Calculated properties

a-SiO2 with 4.1 surface OH sites per nm², band of the O-H stretch of hydrogen-bonded OH bonded to Si (the lower in wavenumber of 2 such; one mode per cell) at the reacting site before the step (O)2Hf(NEtMe)2* + H2O → (O)2Hf(NEtMe)(OH)* + HNEtMe (earlier: Hf(NEtMe)4 binds at O-H and loses NEtMe as HNEtMe, then the grafted group loses NEtMe as HNEtMe to another O-H), A_cell = 1.5 nm² by rev-vdW-DF2 (remark: one small patch, and a learned potential made the glass) => ⟨d⟩ of the stretching bonds 0.989 Å